{"formula": "InSbS₃", "sg": "Pnma", "case": "carriers: electrons", "xc": "DFT-HSE06", "electron mass in HSE06, in the lightest direction [mₑ]": 0.25, "electron mass in HSE06, in the heaviest direction [mₑ]": 2.63, "assured density-of-states mass of the electrons in HSE06 [mₑ]": 0.86, "complexity factor of the electrons in HSE06": 1.9, "assured complexity factor of the electrons in HSE06": 1.9, "least vertical distance from the electrons' band to the next, near its edge, in HSE06 [eV]": 0.08}
{"formula": "HgSnF₆", "sg": "P1̄", "case": "carriers: electrons", "xc": "DFT-HSE06", "electron mass in HSE06, in the lightest direction [mₑ]": 0.41, "electron mass in HSE06, in the heaviest direction [mₑ]": 0.45, "density-of-states mass of the electrons in HSE06 [mₑ]": 0.42, "assured density-of-states mass of the electrons in HSE06 [mₑ]": 0.42, "complexity factor of the electrons in HSE06": 1, "assured complexity factor of the electrons in HSE06": 1}
{"formula": "PbLa₄SnS₈", "sg": "I4̄", "case": "carriers: electrons", "xc": "DFT-HSE06", "electron mass in HSE06, in the lightest direction [mₑ]": 0.31, "electron mass in HSE06, in the heaviest direction [mₑ]": 0.96, "density-of-states mass of the electrons in HSE06 [mₑ]": 0.95, "assured density-of-states mass of the electrons in HSE06 [mₑ]": 0.95, "complexity factor of the electrons in HSE06": 2.2, "assured complexity factor of the electrons in HSE06": 2.2}
{"formula": "BaCa₂MgCd₅AsP₅", "sg": "Cm", "case": "carriers: electrons", "xc": "DFT-HSE06", "electron mass in HSE06, in the lightest direction [mₑ]": 0.14, "electron mass in HSE06, in the heaviest direction [mₑ]": 0.14, "assured density-of-states mass of the electrons in HSE06 [mₑ]": 0.13, "complexity factor of the electrons in HSE06": 0.9, "assured complexity factor of the electrons in HSE06": 0.9, "least vertical distance from the electrons' band to the next, near its edge, in HSE06 [eV]": 0.32}
{"formula": "ordered Na₀.₅Li₀.₅Ca₂SbO", "sg": "Pmm2", "xc": "DFT-HSE06", "electron mass in HSE06, in the lightest direction [mₑ]": 0.20, "electron mass in HSE06, in the heaviest direction [mₑ]": 4.29, "least vertical distance from the electrons' band to the next, near its edge, in HSE06 [eV]": 0.20, "assured complexity factor of the electrons in HSE06": 2.1, "assured density-of-states mass of the electrons in HSE06 [mₑ]": 0.56, "least vertical distance from the electrons' band to the next, near its edge, in HSE06, up to 5 eV [eV]": 0.20}